Crystal & Symmetry & Case & Method & Result \\
\hline
Ti3AlC2 & P6_3/mmc & - & PBEsol+SOC & near-Fermi-level density of states (DOS, window half-width ≈ 0.4 eV) 0.323 states/eV per atom \\
MnFe2PdNi8 & Pmmm & - & DFT (PBE) & near-Fermi-level density of states (DOS, window half-width ≈ 0.4 eV) 0.802 states/eV per atom; spin polarisation of the electronic states near the Fermi level -32.94 %; highest spin magnetic moment among all atomic sites 3.153 μ_B \\
Ga3O4 & Fd-3m & -0.8% strain applied along the [001] axis & DFT (PBE) & near-Fermi-level density of states (DOS, window half-width ≈ 0.4 eV) 0.204 states/eV per atom; E_strained − E_unstrained 0.267 meV/atom; σ_uniaxial (tensile > 0) -0.943 GPa \\
Pb2Si4C5Ge & P3m1 & - & DFT (PBEsol) & near-Fermi-level density of states (DOS, window half-width ≈ 0.4 eV) 0.157 states/eV per atom \\